According to DFT (r2SCAN), ruthenium on the gallium site in 2H-GaAs (sublattice concentration 1/24) has a cell length a of 3.983 angstrom, a unit-cell parameter c of 6.608 angstrom, an average nearest-neighbor distance at the 4-coordinate dopant site of 2.372 angstrom and an atomic volume change ΔΩ/Ω0 of -0.164 %.
According to DFT (PBEsol), AlAgCoTi (No. 99) has an average DOS within approximately ±0.4 eV of the Fermi level of 0.860 states/eV per atom.
According to hybrid DFT (HSE06), Ge7S3SeTe3 (P1) has a theoretical widest band gap in the vicinity of the Fermi level of 0.251 eV and a theoretical energy gap between occupied and unoccupied states of 0.251 eV.
At the DFT (PBEsol) level, YCaO4 (No. 8) shows a θD from the mean sound velocity of 391.0 K.
According to OFR2, Zn3Y3In2Mg (No. 38) (remark: doubtful: it includes the strain energy of another functional's geometry) has a ΔH_mix relative to MgYZn (P-62m) and InYZn (P-62m) of -29.13 meV/atom.
According to DFT (PBEsol), the (11-20) surface plane of TlBa2PCl2 (No. 187) (6.7-Å-thick slab) has a theoretical minimum direct band gap of 0.215 eV.
At the DFT (PBEsol) level, the (110) surface plane of Ni4CoFe5 (No. 123) (3.5-Å-thick slab) shows a theoretical electronic band gap of 0.00 eV.
According to mBEEF, the (100) surface plane of PdIr2Si2 (No. 127) (17.5-Å-thick slab) (remark: doubtful: it includes the strain energy of another functional's geometry) has a surface formation energy of 2.19 J/m^2.
At the evGW@r2SCAN level, boron on the aluminum site in AlAgTe2 (No. 122) (sublattice concentration 1/8) shows a theoretical widest band gap in the vicinity of the Fermi level of 2.101 eV and a theoretical energy gap between occupied and unoccupied states of 2.101 eV. In the lab, undoped AlAgTe2 (chalcopyrite, I-42d) shows a band gap of 2.27 eV (300 K).
At the DFT (PBEsol) level, Au5Sc (No. 189) shows a K0 of 153 GPa.
At the HISS level, Ba4GeTeI2 (No. 10) shows a theoretical widest band gap in the vicinity of the Fermi level of 0.449 eV and a theoretical energy gap between occupied and unoccupied states of 0.449 eV.
According to DFT-LDA, the (100) surface plane of SnIrCa (No. 129) (4.4-Å-thick slab) (remark: doubtful: it includes the strain energy of another functional's geometry) has a surface formation energy of 1.26 J/m^2.